Calculated properties

amorphous 45.1ZrO<sub>2</sub>·22La<sub>2</sub>O<sub>3</sub>·32.9HfO<sub>2</sub> was studied in r2SCAN+rVV10 (remark: a learned potential made the glass; this method failed its lab check; its conductivities tend to be low), where its 100 K thermal conductivity by the Allen-Feldman (AF) method equals 0.430 W/(m K), its 150 K thermal conductivity by the Allen-Feldman (AF) method equals 0.586 W/(m K), its 200 K thermal conductivity by the Allen-Feldman (AF) method equals 0.696 W/(m K), its 250 K thermal conductivity by the Allen-Feldman (AF) method equals 0.772 W/(m K), its 400 K thermal conductivity by the Allen-Feldman (AF) method equals 0.887 W/(m K) and its 500 K thermal conductivity by the Allen-Feldman (AF) method equals 0.921 W/(m K). amorphous Si40Al31Hf29 oxynitride with 10% N was studied in r2SCAN+rVV10 (remark: a learned potential made the glass; this method failed its lab check; its conductivities tend to be low), where its 600 K thermal conductivity by the Allen-Feldman (AF) method equals 0.919 W/(m K). amorphous (SnO<sub>2</sub>)<sub>0.823</sub>(WO<sub>3</sub>)<sub>0.135</sub>(Ga<sub>2</sub>O<sub>3</sub>)<sub>0.042</sub> was studied in r2SCAN+rVV10 (remark: a learned potential made the glass; this method failed its lab check; its conductivities tend to be low), where its 100 K thermal conductivity by the Allen-Feldman (AF) method equals 0.399 W/(m K), its 150 K thermal conductivity by the Allen-Feldman (AF) method equals 0.526 W/(m K), its 200 K thermal conductivity by the Allen-Feldman (AF) method equals 0.614 W/(m K), its 250 K thermal conductivity by the Allen-Feldman (AF) method equals 0.676 W/(m K), its 400 K thermal conductivity by the Allen-Feldman (AF) method equals 0.775 W/(m K) and its 500 K thermal conductivity by the Allen-Feldman (AF) method equals 0.806 W/(m K). amorphous Sn58Zn27W15 oxide was studied in r2SCAN+rVV10 (remark: a learned potential made the glass; this method failed its lab check; its conductivities tend to be low), where its 600 K thermal conductivity by the Allen-Feldman (AF) method equals 0.813 W/(m K). amorphous Si<sub>25</sub>Te<sub>15</sub>Se<sub>60</sub> was studied in r2SCAN+rVV10 (remark: a learned potential made the glass; this method failed its lab check; its conductivities tend to be low), where its 100 K thermal conductivity by the Allen-Feldman (AF) method equals 0.114 W/(m K), its 150 K thermal conductivity by the Allen-Feldman (AF) method equals 0.123 W/(m K), its 200 K thermal conductivity by the Allen-Feldman (AF) method equals 0.129 W/(m K), its 250 K thermal conductivity by the Allen-Feldman (AF) method equals 0.133 W/(m K), its 400 K thermal conductivity by the Allen-Feldman (AF) method equals 0.138 W/(m K) and its 500 K thermal conductivity by the Allen-Feldman (AF) method equals 0.140 W/(m K). Within r2SCAN+rVV10, amorphous Al<sub>0.56</sub>Si<sub>0.44</sub>O<sub>0.79</sub>N<sub>0.62</sub> (remark: a learned potential made the glass; this method failed its lab check; its conductivities tend to be low) is found to have a 100 K thermal conductivity by the Allen-Feldman (AF) method of 0.510 W/(m K), a 150 K thermal conductivity by the Allen-Feldman (AF) method of 0.812 W/(m K), a 200 K thermal conductivity by the Allen-Feldman (AF) method of 1.04 W/(m K), a 250 K thermal conductivity by the Allen-Feldman (AF) method of 1.22 W/(m K), a 400 K thermal conductivity by the Allen-Feldman (AF) method of 1.51 W/(m K) and a 500 K thermal conductivity by the Allen-Feldman (AF) method of 1.61 W/(m K). amorphous Si<sub>0.89</sub>Al<sub>0.11</sub>O<sub>0.205</sub>N<sub>1.16</sub> was studied in r2SCAN+rVV10 (remark: a learned potential made the glass; this method failed its lab check; its conductivities tend to be low), where its 100 K thermal conductivity by the Allen-Feldman (AF) method equals 0.501 W/(m K), its 150 K thermal conductivity by the Allen-Feldman (AF) method equals 0.820 W/(m K), its 200 K thermal conductivity by the Allen-Feldman (AF) method equals 1.07 W/(m K), its 250 K thermal conductivity by the Allen-Feldman (AF) method equals 1.26 W/(m K), its 400 K thermal conductivity by the Allen-Feldman (AF) method equals 1.59 W/(m K) and its 500 K thermal conductivity by the Allen-Feldman (AF) method equals 1.71 W/(m K). amorphous In90Mg10 oxide was studied in r2SCAN+rVV10 (remark: a learned potential made the glass; this method failed its lab check; its conductivities tend to be low), where its 100 K thermal conductivity by the Allen-Feldman (AF) method equals 0.438 W/(m K), its 150 K thermal conductivity by the Allen-Feldman (AF) method equals 0.574 W/(m K), its 200 K thermal conductivity by the Allen-Feldman (AF) method equals 0.668 W/(m K), its 250 K thermal conductivity by the Allen-Feldman (AF) method equals 0.733 W/(m K), its 400 K thermal conductivity by the Allen-Feldman (AF) method equals 0.830 W/(m K) and its 500 K thermal conductivity by the Allen-Feldman (AF) method equals 0.859 W/(m K).